Computed values

| crystal | symmetry | functional | average Bader volume of Ba [Å³] | average Bader volume of Mg [Å³] | average Bader volume of P [Å³] | average Bader volume of O [Å³] |
|---|---|---|---|---|---|---|
| BaMgP2O7 | P2_1/c, #14 | r2SCAN | 24.1 | 4.8 | 2.8 | 16.0 |